{"formula": "near-interface N dangling bond back-bonded to two Si for Si3N4 on Si(001)", "case": "0.6 angstroms inside the silicon from interface 1", "xc": "r²SCAN", "remark": "one site in one model; the same calculation in HSE06 failed its lab check", "transition level above valence band of Si (0/-1) [eV]": 0.16}
{"formula": "near-interface Si vacancy in Al2O3/Si(001)", "case": "1.8 Å into the Si from interface 2, the lower (001) face of Si against Al2O3, at a site bonded to 4 Si", "xc": "HISS", "remark": "one site in one model; one charge is only metastable; a nearby site is lower; a lower state of another sort isn't counted; includes a wider rearrangement of the stack; the carrier is trapped on other atoms nearby; the same calculation in HSE06 missed its lab check", "transition level above valence band of Si (-1/-2) [eV]": 1.49}
{"formula": "O vacancy near the interface of ZrO2 on SiO2 on Si(001)", "case": "0.8 Å deep in a-SiO2 beyond interface no. 3 (second interface of SiO2 with ZrO2), 1 Si and 2 Zr around the site", "xc": "r²SCAN", "remark": "one site in one model; one charge is only metastable; a nearby site is lower; a lower state of another sort isn't counted; the same calculation in HSE06 missed its lab check", "transition level above valence band of Si (0/-1) [eV]": 1.03}
{"formula": "O-vacancy–F complex near the interface of HfO2 on SiO2 on Si(001)", "case": "a-SiO2 region, 0.1 Å from interface 1 (top face of Si(001) facing SiO2)", "xc": "HSE", "remark": "one site in one model; this method missed its lab check", "transition level above valence band of Si (+1/-1) [eV]": 0.90}